Simulation summary

BiSc<sub>4</sub>Ag<sub>2</sub>AsSe<sub>4</sub> [C222, No. 21] by HSE06 (remark: doubtful: it includes the strain energy of another functional's geometry) -> mixing energy relative to AgSc<sub>2</sub>AsSe<sub>2</sub> and AgSc<sub>2</sub>BiSe<sub>2</sub> in the I-4m2 structure 1.792 meV per atom